First-principles data

| Compound | Space group | Theory | Remark | K2Na2SSe–K2Na2OSe mixing energy (P4mm endmembers as reference) [meV/atom] |
|---|---|---|---|---|
| K4Na4SOSe2 | I4mm, no. 107 | r2SCAN meta-GGA | doubtful: the cell and its end members may not have kept one structure | 0.467 |